At the PBEsol+D3(BJ) level, cubic ordered Al0.25Ga0.75P (P-43m, No. 215) shows an excess enthalpy over a mechanical mixture of F-43m GaP and F-43m AlP of 2.307 meV/atom.
At the PET-MAD-S 1.6 (machine-learned potential) level, tetragonal ordered Al0.5Ga0.5P (P-4m2, No. 115) shows an excess enthalpy over a mechanical mixture of F-43m GaP and F-43m AlP of 1.283 meV/atom.